When substitutional Cu on one Si site 6.1 Å below the Si-terminated CoSi₂(111) surface is calculated with rev-vdW-DF2 (remark: this method missed its lab check on pure metals; the thin clean slab is slightly more stable with its upper planes slid), the substitution energy (Cu taken from solid Cu, Si returned to solid Si) is 1.23 eV.